Simulation summary

| crystal | symmetry | system | theory | remark | result |
|---|---|---|---|---|---|
| W native oxide, modeled as a-WO3 with 4.1 OH/nm² | - | H2 adsorbed on a full inhibitor layer of (dimethylamino)trimethylsilane (bound by SiMe3(NMe2) + H* → SiC3H9* + C2H7N; 2.7 per nm²), 1.46 nm² slab cell, gas phase at 10 Pa | transition-state theory on ωB97M-V//r²SCAN+rVV10 | r2SCAN+rVV10 missed its lab check on layers' densities and losses; one patch of a glass that a learned potential made | log10 of the fractional coverage of physisorbed or chemisorbed intact molecules in equilibrium with the gas at 250 °C, not counting reactions -7.6 |
| an isolated pair of neutral Xe and W atoms | - | lowest electronic state found, relative to the separate atoms | scalar-relativistic MP2 | not checked against measurements | interaction potential at an internuclear distance of 0.6 Å 2330.5 eV; interaction potential at an internuclear distance of 0.7 Å 1339.2 eV; interaction potential at an internuclear distance of 0.8 Å 796.3 eV; interaction potential at an internuclear distance of 0.9 Å 496.3 eV; interaction potential at an internuclear distance of 1 Å 319.6 eV; interaction potential at an internuclear distance of 1.1 Å 209.4 eV |
| the gas-phase dissociative electron attachment e⁻ + SFCl → SF + Cl⁻ | - | - | r²SCAN-D4//ωB97X-D3(BJ) | not checked against measurements | reaction threshold energy from thermochemistry at 0 K -0.71 eV |
| hydroxylated bixbyite In2O3 (111) surface, bridging OH density 3.4 nm⁻², following replacement of 1.1 OH nm⁻² by Cl | - | periodic surface cell, 1.78 nm² in area | RPBE//r²SCAN+rVV10 | - | change in the vacuum level from the unmodified surface, with potentials aligned deep in the slab 0.69 eV |
| c-Si | - | interstitial vanadium atom, 0 charge state, S = 5/2, nearly tetrahedral (Td) symmetry | PBEsol on HSE06 geometries | the ground state is unsure | net unpaired spin on all silicon atoms combined 2.79 electrons; net unpaired spin on all vanadium atoms combined 2.21 electrons |
| SiC | P6_3mc, #186 | interstitial Na at the double Shockley stacking fault (6,2) on (0001), 4H stacking, Zhdanov indices ordered towards the Si face, total charge +1 e | HSE06 on r²SCAN geometries (VASP) | not checked against measurements; uncertain by about 0.01 eV from the potential step across the fault | ΔE_seg (most stable site in or adjacent to the polar fault vs. the side where the guest is lower in energy, < 0 if bound) 1.398 eV |
| surface reaction Co(CH2CHCH2)* + H* = Co* + CH3CHCH2* on the Co/Si-terminated (100) facet of CoSi | - | - | RPBE//rev-vdW-DF2 | this method puts whole depositions too far uphill | reaction energy for separately adsorbed reactants and products 0.28 eV |
| Cu(C6H4O2)(OH)(H2O)⁻ (aq) | - | square planar, doublet, ligand bound by 2 phenolic O; ligand, in any protonation state: catecholate | B3LYP-D4/C-PCM with no outer waters | - | length of the O–H bond to the most positive H atom 0.971 Å; zero-point energy correction 323.7 kJ mol⁻¹; coordination number of copper 4 |
| non-crystalline In–Ga–Zn oxide with [In]:[Ga]:[Zn] = 5:1:3 | - | O atom (bonded to 2 In and 2 Zn; 3.35 Å from the defect) at an O vacancy (charge 0; the missing O was bonded to 2 In and 2 Zn; nearest metals Zn at 1.7 Å, Zn at 1.8 Å, In at 2.4 Å, In at 2.7 Å and Zn at 2.7 Å) | DFT-r2SCAN | not checked against measurements; a learned potential made the glass; with the core hole its sign may differ | O 1s binding energy shift in the initial-state approximation, relative to the O mean in the pristine film 0.19 eV; ΔEB(O 1s, initial state) with respect to the same site in the defect-free cell -0.14 eV |
| a-Ta2O5 (4.7 OH/nm²) | - | reaction C5H13O3Si* + H2 → C5H14O3Si + H* at a full inhibitor layer of trimethoxy(propyl)silane (bound by Si(nPr)(OMe)3 + H* → SiC5H13O2* + CH4O; 1.6 per nm²), 1.27 nm² of surface per supercell | ωB97M-V//r²SCAN+rVV10 | r2SCAN+rVV10 missed its lab check on layers' densities and losses; one patch of a glass that a learned potential made; the slab has a lower form | transition-state energy relative to the adsorbed state 2.02 eV; apparent barrier (transition state vs. separated reactants) 1.94 eV; reaction energy with the products still adsorbed, referenced to the separated reactants 1.68 eV; reaction energy to the fully separated products, referenced to the separated reactants 3.02 eV; by-product desorption energy 1.33 eV |
| hydroxylated monoclinic HfO2(-111) with 2.3 terminal and 2.3 bridging OH per nm², after adsorption of 6.1 HF per nm² | - | periodic surface cell, 1.31 nm² in area | RPBE//r²SCAN+rVV10 | a rebuilt layer, which a real surface needn't reach | change in the vacuum level from the unmodified surface, with potentials aligned deep in the slab 0.18 eV |
| gaseous Ir(C4H6) | - | name: (butadiene)iridium | binary-encounter-Bethe (BEB) theory on Hartree-Fock orbitals with an ωB97M-V threshold | not checked against measurements; Hartree-Fock's electronic state may differ from DFT's | total EI cross section (50 eV) 15.5 Å²; total EI cross section (70 eV) 16.1 Å²; total EI cross section (100 eV) 15.6 Å²; total EI cross section (200 eV) 12.3 Å²; total EI cross section (500 eV) 7.25 Å²; total EI cross section (1000 eV) 4.40 Å² |
| Ru adatom on free-standing graphene with a hexavacancy (one six-membered ring missing) whose 6 rim atoms are replaced by O | - | where the adatom comes to rest | r²SCAN+rVV10 | this method missed its lab check | distance from the sheet's mid-plane 0.04 Å |
| LiNbO3 | R3c, #161 | structure type LiNbO3, compressive load ∥ [10-10], other σij = 0 | DFT-r2SCAN | past the first instability in r2SCAN; on a coarse k-mesh that may miss the band edges | band gap at the r2SCAN maximum stress 2.48 eV |
| the reaction SiClI* → SiI* + Cl* on Si-terminated C49-TiSi2(021) (axes a < c < b) | - | - | rev-vdW-DF2 | not checked against measurements | reaction energy for separately adsorbed reactants and products -0.73 eV |
| Al-doped polar orthorhombic Hf0.5Zr0.5O2 (Pca2₁) with Al on 6.25% of cation sites and charge-compensating vacancies on 1.56% of O sites | - | ε = -1% (biaxial), (001) film, Hf15Zr15Al2O63 SQS supercell, uniform P reversal, spacer and polar layers trading places | DFT (LDA) | the same calculation in r2SCAN+rVV10 missed its lab check; real films switch at far lower fields | homogeneous-switching coercive field from the path's steepest slope, forward 8.2 MV/cm; intrinsic coercive field from the maximum slope of the switching path, backward 3.5 MV/cm |
| the aqueous cleavage of the Si-Cl bond of SiCl(OH)2-Cl by F⁻ | - | 3 further explicit waters, etchant at 1 mol/L, associative path | PBE0-D3(BJ)/SMD//B3LYP-D4 | this method missed its lab check | free energy of activation ΔG_act (25 °C, max. rise from reactants or any prior minimum) 37.4 kJ mol⁻¹; log10 of the reaction rate per bond in 1/s from the Eyring equation at 25 °C with 1 M etchant 6.2 |
| single S-for-Ni substitution 4.2 Å under the mixed Al–Ni termination of NiAl(110) | - | - | rev-vdW-DF2 | this method missed its lab check on pure metals | formation energy of substitutional S from gaseous H2S, yielding H2 gas and ferromagnetic bulk Ni 2.32 eV |
| Ir(acac)2 on Ir(211) | - | acac: acetylacetonate | rev-vdW-DF2 | this method missed its lab check | formation energy relative to Ir(s), CH4(g), H2O(g) and H2(g) 7.49 eV |
| reaction CoCp(CO)* → Co(Cp)* + CO* on Al/Co-terminated CoAl(110) | - | - | rev-vdW-DF2 | - | cobalt-carbon distance in the activated complex (bond being broken) 2.48 Å; abs(ν_imag) at the TS, rigid slab 126 1/cm; q_Bader(ads) at the TS -0.57 e; ΔZPE‡ (forward) -0.01 eV |
| bare amorphous InGaZnO4 | - | surface Ga atom (bonded to H and 3 O; 1.9 Å below the adsorbate-free surface's top heavy atom) beside reacted trisilylamine (split into H8NSi3 (on O and Zn) and H (on Ga)), coverage 0.86 per nm² | PBEsol ΔSCF on r²SCAN+rVV10 geometries | its lab check passed, but had no case like this; one small patch, and a learned potential made the glass; other products may be lower | Ga 2p3/2 BE shift from the substrate signal 0.00 eV |
| an isolated pair of neutral Na and Ca atoms | - | lowest electronic state found, positive if the Ca end is positive | scalar-relativistic r²SCAN | - | dipole moment with the atoms 0.4 Å apart 0.34 D; dipole moment with the atoms 0.45 Å apart 0.16 D; dipole moment with the atoms 0.5 Å apart 0.30 D; dipole moment with the atoms 0.6 Å apart 0.49 D; dipole moment with the atoms 0.7 Å apart 1.09 D; dipole moment with the atoms 0.8 Å apart 2.76 D |
| non-crystalline In–Ga–Zn oxide with [In]:[Ga]:[Zn] = 2:1:1 | - | In atom (bonded to 5 O; 3.80 Å from the defect) at an O vacancy holding one H (charge -1; as H on metal; the missing O was bonded to 2 In and 1 Ga; nearest metals In at 1.9 Å, Ga at 2.1 Å, In at 2.3 Å, Zn at 2.7 Å and Zn at 3.2 Å) | HSE06 on r²SCAN geometries | such values missed their lab check, which had only other elements; a learned potential made the glass; it may ionize in a larger cell; metals trap two of the electrons, and in HSE06 such forms are almost never as stable as charge +1 | C_Q(¹¹⁵In) -317 MHz |
| (Mg, Hf)-codoped w-AlN with Mg on 8.33% and Hf on 8.33% of cation sites | - | (0001) film, εxx = εyy = -3%, single SQS cell (Al40Mg4Hf4N48) | r²SCAN+rVV10 | - | CN_eff(N) 3.9; mean bond length at N sites 1.887 Å |